## NiSi on Si(001), with segregated Ga
r2SCAN results
specific interface energy γ_i: 1.31 J/m2

## rhombohedral Y₂C (0001)/chalcopyrite CuInTe₂ (103) interface
r2SCAN+rVV10 results
remark: this method failed a lab check: work of separation
work of separation W_sep: 2.24 J/m2

## Pbam Y4C5(110) on I4/mmm CaO2(001)
r2SCAN+rVV10 results
remark: this method failed a lab check: work of separation
work of separation W_sep: 3.93 J/m2

## trigonal Te (101̄0) on a rhombohedral NaTmS₂ (101̄4) substrate
r2SCAN+rVV10 with HSE06 band edges results
remark: 4f levels left out
valence band offset of Te with respect to NaTmS₂: 1.17 eV
conduction band offset of Te with respect to NaTmS₂: -1.59 eV

## monolayer Bi₂Se₃ contacted by Ti₃C₂Cl₂
r2SCAN+rVV10 results
ideal work of separation (unrelaxed): 0.245 J/m2
interlayer distance: 3.361 Å
contact work function: 4.421 eV
VL shift on addition of the two-dimensional layer: 0.366 eV

## film of Eu on 3C-SiC (100)
r2SCAN with HSE06 band edges results
remark: this method failed its lab check
n-type Schottky barrier: 0.58 eV
p-type Schottky barrier: 1.64 eV

## YPt2 on CdTe(001)
r2SCAN with HSE06 band edges results
remark: this method failed its lab check
n-type Schottky barrier: 0.04 eV
p-type Schottky barrier: 1.20 eV

## Hf₀.₈Dy₀.₂O₁.₉/4H-SiC interface
dielectric-dependent PBE0 results
remark: a learned potential made the glass; 4f levels left out
theoretical E_g of the dielectric: 6.203 eV

## monolayer PtTe₂ contacted by Al (111)
r2SCAN+rVV10 results
ideal work of separation (unrelaxed): 0.758 J/m2
interlayer distance: 2.686 Å
contact work function: 4.093 eV
VL shift on addition of the two-dimensional layer: 0.410 eV

## Rh3Se8 on InGaAs2(001)
r2SCAN with HSE06 band edges results
remark: this method failed its lab check
n-type Schottky barrier: -0.27 eV
p-type Schottky barrier: 0.79 eV

## crystalline MoZrC₂/HfO₂, interfacial oxygen 7 nm⁻²
r2SCAN results
remark: a learned potential made the glass; this method failed its lab check
eWF: 4.207 eV

## tetragonal CuAlSe₂ (110) on a rhombohedral LaAlO₃ (101̄4) substrate
r2SCAN+rVV10 with HSE06 band edges results
valence band offset of CuAlSe₂ with respect to LaAlO₃: 3.12 eV
conduction band offset of CuAlSe₂ with respect to LaAlO₃: 0.19 eV

## film of NbIr on Si (100)
r2SCAN results
specific interface energy γ_i: 0.21 J/m2

## GaAs₀.₁₂₅P₀.₅₆₂₅Sb₀.₃₁₂₅–Ge heterointerface on GaAs(110)
HSE06 + spin-orbit coupling results
valence band offset of GaAs₀.₁₂₅P₀.₅₆₂₅Sb₀.₃₁₂₅ with respect to Ge: -0.392 eV
theoretical band gap E_g of GaAs₀.₁₂₅P₀.₅₆₂₅Sb₀.₃₁₂₅: 1.433 eV
theoretical band gap E_g of Ge: 0.711 eV

## film of Ti on BeTe (110)
r2SCAN results
specific interface energy γ_i: 0.12 J/m2

## R3m BaTiO3(11-20) on Fm-3m GeTe(100)
r2SCAN+rVV10 with HSE06 band edges results
valence band offset of BaTiO₃ with respect to GeTe: -3.71 eV
conduction band offset of BaTiO₃ with respect to GeTe: -0.33 eV